Simulation summary

DLPNO-CCSD(T)/CBS//B3LYP-D4 plus ωB97M-V/SMD solvation gives the aqueous cleavage of the Al-O bond of Al(OH)2(H2O)-OAl(OH)2(H2O) (a cluster model of Al2O3) by H2O2 (keeping its O-O bond) (3 further explicit waters, etchant at 1 mol/L, a path on which the metal first binds the new group) (remark: this method missed its lab check; the change with temperature is unreliable; the metal has fewer neighbors than in many solids, so may react far more easily than its film; the metal may hold too few waters; ωB97M-V's barriers on metals are below measured ones; forms with a further bridge, which can be much lower, were left out) a base-10 logarithm of the per-bond Eyring rate in s⁻¹ at 80 °C and an etchant concentration of 1 mol L⁻¹ of 1.6.
LC-ωPBE-D3(BJ)/SMD//B3LYP-D4 predicts that the aqueous reaction in which H₂O₂ oxidizes Ge(OH)₃-H at its Ge–H bond (microsolvated by 3 additional H2O, c(etchant) = 1 mol/L, oxidation in multiple steps) (remark: this method missed its lab check; the change with temperature is unreliable; ωB97M-V's barriers for Ge and SiGe are far above those from measured etch rates) has a base-10 logarithm of the per-bond Eyring rate in s⁻¹ at 80 °C and an etchant concentration of 1 mol L⁻¹ of -13.0.
r2SCAN-D4/SMD//B3LYP-D4 gives the cleavage of the Si-N bond in Si(NHSiH₃)(NH₂)₂-NH₂ (a Si3N4 model cluster) by aqueous F⁻ (explicit solvation by 3 further H2O, 1 mol dm⁻³ etchant, by an associative mechanism) (remark: this method missed its lab check; the change with temperature is unreliable; ωB97M-V's Si-N barriers are far below those from measured etch rates) a base-10 logarithm of the per-bond Eyring rate in s⁻¹ at 80 °C and an etchant concentration of 1 mol L⁻¹ of 1.8.
PBE0-D3(BJ)/SMD//B3LYP-D4 gives the wet-etch step in which liquid water breaks the Si-C bond of SiF₃-CH₂CH₂SiH₃ (cluster model for SiC or SiCO) (3 additional explicit water molecules, pure water, associative mechanism) (remark: this method missed its lab check; the change with temperature is unreliable) a log10 of the reaction rate per bond in 1/s from the Eyring equation for pure water at 80 °C of -9.5 and a log10 of the reaction rate per bond in 1/s from the Eyring equation for pure water at 160 °C of -7.0.
r2SCAN-D4/SMD//B3LYP-D4 gives the aqueous cleavage of the Si-O bond of Si(OH)3-OH by water (helped by H3PO4) (explicit solvation by 3 further H2O, 1 mol dm⁻³ etchant, by an associative mechanism) (remark: this method missed its lab check; the change with temperature is unreliable) a base-10 logarithm of the per-bond Eyring rate in s⁻¹ at 80 °C and an etchant concentration of 1 mol L⁻¹ of 1.0 and a base-10 logarithm of the per-bond Eyring rate in s⁻¹ at 160 °C and an etchant concentration of 1 mol L⁻¹ of 1.2.
r2SCAN-D4/SMD//B3LYP-D4 predicts that Si–O bond cleavage in SiF₃-OSi(OH)₃ (a cluster model of SiO₂) by HF in aqueous solution (explicit solvation by 3 further H2O, 1 mol dm⁻³ etchant, by an associative mechanism) (remark: this method missed its lab check; the change with temperature is unreliable) has a base-10 logarithm of the per-bond Eyring rate in s⁻¹ at 80 °C and an etchant concentration of 1 mol L⁻¹ of 8.5.
r2SCAN-D4/SMD//B3LYP-D4 predicts that the aqueous oxidation of the Si-H bond of Si(OSiH3)(SiH3)(OH)-H (a cluster model of silicon with oxygen) by H2O2 (microsolvated by 3 additional H2O, c(etchant) = 1 mol/L, oxidation in multiple steps) (remark: this method missed its lab check; the change with temperature is unreliable) has a base-10 logarithm of the per-bond Eyring rate in s⁻¹ at 80 °C and an etchant concentration of 1 mol L⁻¹ of 3.0.
ωB97M-V/C-PCM//B3LYP-D4 predicts that OH⁻-induced splitting of ScF₂(H₂O)-OSc(OH)₂(H₂O) (Sc₂O₃ model cluster) at its Sc–O bond under aqueous conditions (hydrolysis reaction, 3 additional explicit waters, etchant concentration 1 mol/L) (remark: this method missed its lab check; the change with temperature is unreliable; the metal has fewer neighbors than in many solids, so may react far more easily than its film; the metal may hold too few waters; ωB97M-V's barriers on metals are below measured ones; forms with a further bridge, which can be much lower, were left out) has a base-10 logarithm of the per-bond Eyring rate in s⁻¹ at 80 °C and an etchant concentration of 1 mol L⁻¹ of 3.5.
LC-ωPBE-D3(BJ)/SMD//B3LYP-D4 gives Si(CH₃)(OH)₂–OH + HF₂⁻(aq) (Si–O cleavage, low-k SiCOH cluster model) (explicit solvation by 3 further H2O, 1 mol dm⁻³ etchant, by an associative mechanism) (remark: this method missed its lab check; the change with temperature is unreliable) a base-10 logarithm of the per-bond Eyring rate in s⁻¹ at 80 °C and an etchant concentration of 1 mol L⁻¹ of 0.8.
r2SCAN-D4/SMD//B3LYP-D4 gives aqueous-phase Si–C bond cleavage by H2O in a SiF₃-CH₃ cluster model of low-k organosilicate glass (2 additional explicit water molecules, pure water, associative mechanism) (remark: this method missed its lab check; the change with temperature is unreliable) a log10 of the reaction rate per bond in 1/s from the Eyring equation for pure water at 80 °C of -8.6 and a log10 of the reaction rate per bond in 1/s from the Eyring equation for pure water at 160 °C of -6.4.
r2SCAN-D4/SMD//B3LYP-D4 gives the aqueous cleavage of the Hf-O bond of Hf(OH)3-OZr(OH)3 (a cluster model of doped or mixed HfO2) by HF (3 added explicit waters, c(etchant) = 1 mol/L, via initial addition of the new group to the metal) (remark: this method missed its lab check; the change with temperature is unreliable; the metal has fewer neighbors than in many solids, so may react far more easily than its film; the metal may hold too few waters; ωB97M-V's barriers on metals are below measured ones; forms with a further bridge, which can be much lower, were left out) a base-10 logarithm of the per-bond Eyring rate in s⁻¹ at 80 °C and an etchant concentration of 1 mol L⁻¹ of 2.7.
PBE0-D3(BJ)/SMD//B3LYP-D4 gives the aqueous cleavage of the Si-N bond of Si(OH)3-NHSi(CH3)3 (a cluster model of SiCN) by water (3 further explicit waters, in pure water, associative path) (remark: this method missed its lab check; the change with temperature is unreliable; ωB97M-V's Si-N barriers are far below those from measured etch rates) a log10 of the reaction rate per bond in 1/s from the Eyring equation for pure water at 80 °C of -0.2 and a log10 of the reaction rate per bond in 1/s from the Eyring equation for pure water at 160 °C of 0.4.
LC-ωPBE-D3(BJ)/SMD//B3LYP-D4 gives the cleavage of the Si–Cl bond in SiH₃-Cl by aqueous HF (explicit solvation by 3 further H2O, 1 mol dm⁻³ etchant, by an associative mechanism) (remark: this method missed its lab check; the change with temperature is unreliable; rough, as its top isn't a saddle) a base-10 logarithm of the per-bond Eyring rate in s⁻¹ at 80 °C and an etchant concentration of 1 mol L⁻¹ of 5.5.
LC-ωPBE-D3(BJ)/SMD//B3LYP-D4 gives OH⁻-induced splitting of Hf(OH)₃-OHf(OH)₃ (HfO₂ model cluster) at its Hf–O bond under aqueous conditions (hydrolysis reaction, 4 additional explicit waters, etchant concentration 1 mol/L) (remark: this method missed its lab check; the change with temperature is unreliable; the metal has fewer neighbors than in many solids, so may react far more easily than its film; the metal may hold too few waters; ωB97M-V's barriers on metals are below measured ones; forms with a further bridge, which can be much lower, were left out) a base-10 logarithm of the per-bond Eyring rate in s⁻¹ at 80 °C and an etchant concentration of 1 mol L⁻¹ of 4.6.
LC-ωPBE-D3(BJ)/SMD//B3LYP-D4 predicts that water attack on the SiN_x model cluster Si(NH₂)(OH)₂-N(SiH₃)₂ in the aqueous phase with rupture of the Si–N bond (3 additional explicit water molecules, pure water, associative mechanism) (remark: this method missed its lab check; the change with temperature is unreliable; ωB97M-V's Si-N barriers are far below those from measured etch rates) has a log10 of the reaction rate per bond in 1/s from the Eyring equation for pure water at 80 °C of 3.0 and a log10 of the reaction rate per bond in 1/s from the Eyring equation for pure water at 160 °C of 3.0.
LC-ωPBE-D3(BJ)/SMD//B3LYP-D4 predicts that the splitting of the Zn(OH)(H₂O)₂-OGa(OH)₂(H₂O) cluster at its Zn-O linkage by HF₂⁻ in aqueous medium (model for IGZO, ITO and other In, Ga, Zn or Sn oxides) (3 added explicit waters, c(etchant) = 1 mol/L, via initial addition of the new group to the metal) (remark: this method missed its lab check; the change with temperature is unreliable; the metal has fewer neighbors than in many solids, so may react far more easily than its film; the metal may hold too few waters; ωB97M-V's barriers on metals are below measured ones; forms with a further bridge, which can be much lower, were left out) has a base-10 logarithm of the per-bond Eyring rate in s⁻¹ at 80 °C and an etchant concentration of 1 mol L⁻¹ of 10.0.